First-principles data

We ran r2SCAN on HSE06 geometries on a Bi-for-Y substitution (Bi(Y)) in cubic Y2O3 (space group Ia-3) (charge +1, spin 1/2, on the Y site with 6 O at a mean 2.28 Å, about S6 symmetry, nucleus: Y with 6 O at 2.28 to 2.30 Å, 5.31 Å from the atom with the most spin, mean of 6 alike) (remark: this charge is never the stable one; the isotropic part lacks core polarization) and found that its ⁸⁹Y Fermi contact coupling a_iso is -1.05 MHz and its ⁸⁹Y dipolar hyperfine coupling constant T (A∥ = A_iso + 2T) is -0.07 MHz.